First-principles data

crystal	symmetry	method	atomic volume [Å^3/atom]
Th$_{6}$PtC$_{4}$	Cmcm, #63	r2SCAN+rVV10	21